## AlScGe2O7 [C2, monoclinic]
MACE-MPA-0+D3(BJ) (machine-learned potential) results
polycrystalline shear modulus in the Voigt-Reuss-Hill approximation: 44.57 GPa
Hill-averaged Young's modulus: 122.0 GPa
Poisson's ratio (Hill): 0.369
longitudinal wave velocity of the polycrystalline aggregate: 7.046 km s⁻¹
shear sound speed (polycrystalline): 3.212 km s⁻¹
ΘD (elastic): 477.5 K

## chalcostibite CuSbS2 [Pnma], -1% uniaxial strain along [001]
r²SCAN results
calculated direct band gap: 0.961 eV
expt.: unstrained CuSbS2 (Pnma): smallest direct gap = 1.6 eV (300 K, optical absorption)

## Sc3InO [Pm-3m, cubic]
PBEsol results
E_form: -1.59 eV per atom

## Mg2NaInSe4 [Cm]
PBEsol results
cell volume per atom: 27.7 Å³ per atom

## BaOsAsO6 [P312, trigonal]
PBEsol results
remark: not the ground state; doubtful; without LO-TO splitting
highest optical phonon frequency at Γ: 701 cm-1

## La2Ir2Ni [Immm, orthorhombic]
TM results
electronic density of states near the Fermi level (within about 0.2 eV): 0.513 states/eV per atom

## Li2ThBr2I4 [C2/m]
TASK results
remark: doubtful
hole eff. mass (directional harmonic avg.): 1.713 m₀

## KRhSe2 [P-3m1, trigonal], in the unit cell of KRhS2
r²SCAN results
remark: without LO-TO splitting
highest optical phonon frequency at Γ: 272 cm-1

## ZrPtPdIn [Imm2, orthorhombic]
HSE06 results
electronic density of states near the Fermi level (within about 0.4 eV): 0.464 states/eV per atom

## YMnCoGe2 [F222]
PBEsol+DMFT results
highest long-lived on-site d-electron moment in the paramagnetic (PM) phase: 2.955 Bohr magnetons
largest instantaneous d-electron local moment: 3.243 Bohr magnetons

## Zr3PdAl3Si2 [P-62m]
HSE06 results
electronic density of states near the Fermi level (within about 0.2 eV): 0.509 states/eV per atom
polycrystalline shear modulus in the Voigt-Reuss-Hill approximation: 60.64 GPa
Hill-averaged Young's modulus: 159.3 GPa
C11: 194.6 GPa
C12: 111.5 GPa
C13: 114.1 GPa

## Hf2AsTe2 [C2/m, monoclinic]
rVV10 results
calculated band gap: 0.00 eV

## SnAgGe [F-43m, cubic], in the unit cell of SnPtGe
HSE06 results
electronic density of states near the Fermi level (within about 0.2 eV): 0.466 states/eV per atom

## Ti3Co2Cu [P4/mmm, tetragonal], (001) biaxial strain, ε = -1.5%
r²SCAN results
remark: without LO-TO splitting
highest optical phonon frequency at Γ: 297 cm-1

## Ge7Si3C4 [R3m, rhombohedral]
PBEsol results
minimum optical phonon frequency ω_min at the Γ point (imaginary modes negative): 35.47 cm-1

## OsAu5 [Cmmm, orthorhombic]
r²SCAN results
minimum optical phonon frequency ω_min at the Γ point (imaginary modes negative): 67.72 cm-1

## RuRh2Al4 [Cmmm, orthorhombic]
PET-OMat-S (machine-learned potential) results
cell volume per atom: 15.0 Å³ per atom

## NaLuSb2O6 [R3, rhombohedral], in the unit cell of NaLuBi2O6
r²SCAN results
remark: without LO-TO splitting
highest optical phonon frequency at Γ: 657 cm-1

## KBrCl2 [R-3m, rhombohedral]
vdW-DF2 results
electron band mass: 1.16 m₀

## CrNi5 [Cmmm]
vdW-DF-C09 results
remark: doubtful: it includes the strain energy of another functional's geometry
E_form: 0.00 eV per atom

## Mg3ZnO4 [C2/m, monoclinic], (100) biaxial strain, ε = +1.5%
r²SCAN results
unit-cell parameter a: 9.823 Å
b-axis lattice constant: 3.028 Å
lattice parameter c: 5.240 Å
calculated density: 4.381 g/cm³
mean NN distance: 2.116 Å
smallest first-neighbour distance of oxygen: 2.109 Å

## MgCd2Zn2Te5 [Imm2, orthorhombic]
PBEsol results
remark: doubtful
ε∞ (isotropic average): 8.200
average κL at 300 K: 4.446 W/(m K)
average lattice thermal conductivity of the isotopically pure crystal at 300 K: 4.535 W/(m K)
zero-frequency electronic refractive index (directional average): 2.864

## Al2BN2P [Imm2, orthorhombic]
PET-OMat-S (machine-learned potential) results
ΘD (elastic): 838.5 K

## CaZrO3 (calcium zirconium oxide) [Cmcm, orthorhombic]
evGW0@r²SCAN results
calculated band gap: 5.13 eV